monoclinic ZnGaInO4 [P2/m], complex of Al incorporated on the Zn sublattice and a Zn-site vacancy, ordered cation arrangement, most stable geometry at each charge q by r2SCAN (remark: not checked against measurements) => relaxation volume (charge -1, Fermi level at the valence band top) -7.5 Å³, relaxation volume (charge -1, Fermi level at the conduction band bottom) -10.7 Å³, slope of the formation energy with tensile biaxial strain in the (001) plane (charge -1, Fermi level at the valence band top) 3 meV/%, slope of the formation energy with tensile strain under uniaxial stress along [100] (charge -1, Fermi level at the valence band top) 10 meV/%
the reaction H2* → 2 H* on Mo(321) precovered with 13.5 H per nm², 1.11 nm² cell by rev-vdW-DF2 => H-H distance in the transition state (breaking bond) 1.14 Å, magnitude of the transition state's imaginary frequency (rigid slab) 796 cm-1, net Bader charge on the adsorbate in the transition state -0.35 e, zero-point correction to the forward barrier -0.09 eV
freestanding (001)-oriented antipolar Pbca HfO2 thin film with a thickness of 6 cation layers, top and bottom surfaces each with 5 H2O added per 52 Å², Miller indices of the 10.0 × 5.2 × 5.0 Å cell by r2SCAN+rVV10 (remark: not checked against measurements) => surface stress along the cell's 5.21 Å edge (positive if tensile) -0.94 N/m, surface stress perpendicular to the cell's 5.21 Å edge (positive if tensile) 0.45 N/m, magnitude of the shear surface stress along the cell's 5.21 Å edge 0.57 N/m
reaction AlH2(Cp)* → AlH(Cp)* + H* on Al-terminated Al3Ti(110) by rev-vdW-DF2 => Al-H distance in the transition state (breaking bond) 3.08 Å, magnitude of the transition state's imaginary frequency (rigid slab) 472 cm-1, net Bader charge on the adsorbate in the transition state -1.45 e, zero-point correction to the forward barrier -0.08 eV
a-SiO2 with 4.1 OH/nm², etch step (*O)2SiF(OH) + HF(g) + HF(g) → (*O)SiF2(OH) + *OH + HF(g) (HF breaking the Si-O back bond, with a second HF as the proton's relay), site with one Si atom initially bonded to one F (1.59 Å) and three O (1.59, 1.61, 1.63 Å), 1.45 nm² surface cell by ωB97M-V//r2SCAN+rVV10 (remark: not checked against measurements; one patch of a glass that a learned potential made; one site of one small amorphous model; the reference surface relaxed to a lower form; the surface is metastable, as it has a lower form) => co-adsorption energy of both molecules before reaction (negative if bound) -1.11 eV, reaction energy (from the separated reactants to the separated products) -0.31 eV, reaction energy (from the separated reactants to the separated products, at the best site found) -0.69 eV, reaction energy (from the separated reactants to the adsorbed products, before desorption) -0.96 eV
pair of neutral Li and Tc atoms in vacuum, pair potential normalized to the Coulomb repulsion of the bare nuclei, lowest electronic state obtained by scalar-relativistic r2SCAN (remark: not checked against measurements; r2SCAN's free Tc atom has a configuration that isn't the lowest in CCSD(T)) => screening function (0.6 Å apart) 0.0550, screening function (0.7 Å apart) 0.0387, screening function (0.8 Å apart) 0.0274, screening function (0.9 Å apart) 0.0192, screening function (1 Å apart) 0.0132, screening function (1.1 Å apart) 0.00911
gaseous CuCp(CNMe), name: (cyclopentadienyl)(methyl isocyanide)copper by B2GP-PLYP-D3(BJ)//ωB97X-D3(BJ) (remark: not checked against measurements) => vertical ionization energy 7.19 eV, adiabatic ionization energy 7.10 eV
monoclinic Al7ScN8 [Cm], interstitial Ta, ordered alloy by DD-RSH-CAM (remark: a lower state may be missing; this method missed its lab check) => highest stable charge 5 e, lowest stable charge -2 e
Ta-doped SnO2 (P42/mnm, 4.17% of Sn sites substituted, 1.1×10²¹ cm⁻³), neutral dopants in a periodic supercell, undoped r2SCAN lattice parameters, without SOC by HSE06 on r2SCAN geometries (remark: not checked against measurements) => number of free electrons per dopant 1, theoretical band gap of the undoped host 2.828 eV
substrate-free cubic CeO2 film (Fm-3m fluorite phase, (111) orientation, 5 cation layers), after adsorption of 1 NH3 per 51 Å² on each of the two surfaces by r2SCAN+rVV10 (remark: not checked against measurements) => surface energy (mean of both faces, relative to the crystal and free NH3 at 0 K) 0.83 J/m2, energy relative to the bulk cubic (fluorite, Fm-3m) phase and free NH3 at 0 K 263.6 meV per cation, energy change from the bare film (per NH3 taken up, negative if favorable) -0.724 eV
CO2* → CO* + O* on the Si-terminated TaSi2(10-12) surface by harmonic transition-state theory on RPBE//rev-vdW-DF2 (remark: the surface itself rearranges; the reactant is unbound in this method, so this means little) => log10 of the forward rate constant in s⁻¹ (200 °C) 11.7, log10 of the forward rate constant in s⁻¹ (300 °C) 12.2, log10 of the forward rate constant in s⁻¹ (400 °C) 12.5
Al2O3 [R-3c], corundum-type structure, in biaxial tension in (10-10), equal strains in the plane, free along its normal by r2SCAN (remark: past the first instability in r2SCAN) => in-plane normal stress (along [-12-10], at the highest stress, positive in tension) 32.1 GPa, in-plane normal stress (perpendicular to [-12-10] in the plane, at the highest stress, positive in tension) 37.0 GPa, shortest Al-O distance (among the unstrained crystal's neighbours, at the highest stress) 1.86 Å, longest Al-O distance (among the unstrained crystal's neighbours, at the highest stress) 2.25 Å
interstitial H in amorphous In-Zn oxide (In:Zn = 1:3), charge -1, as a hydroxyl whose O is bonded to Zn at 1.99 Å, In at 2.35 Å, Zn at 2.42 Å, with the next O 2.61 Å from H by r2SCAN (remark: a learned potential made the glass; this method's wavenumbers just missed their lab check) => harmonic O-H stretch wavenumber 3711 cm-1, O-H bond length 0.968 Å, Bader charge of H 0.55 e
Pca2₁ ZrO2 with Y on 6.25% and Ta on 6.25% of the cation sites, (001)-oriented film at -2% biaxial strain, single Zr28Y2Ta2O64 special quasirandom structure by LDA (remark: not checked against measurements) => lattice constant a 5.112 Å, lattice constant b 4.923 Å, lattice constant c 5.115 Å
hexagonal WC [P-6m2], free-standing 1.21 nm diameter [2-1-10] nanowire, 32-atom W16C16 repeat unit by PBEsol on rescaled r2SCAN geometries (remark: this method missed its lab check on elements' work functions) => work function 4.75 eV
non-crystalline Ga-Zn oxide of metal composition Ga:Zn = 1:5, O atom (bonded to 4 Zn; 3.44 Å from the defect) at interstitial H (charge +1; as a hydroxyl; nearest metals Zn at 2.6 Å, Zn at 2.7 Å, Zn at 2.8 Å, Zn at 3.0 Å and Zn at 3.0 Å) by r2SCAN (remark: not checked against measurements; a learned potential made the glass; includes a lasting rearrangement of the glass; without the cell's charged background, about 0.2 eV higher per unit of positive charge; with the core hole its sign may differ) => initial-state O 1s binding-energy shift (relative to its element's mean in the defect-free film) 0.11 eV, initial-state O 1s binding-energy shift (relative to the same atom without the defect) 0.12 eV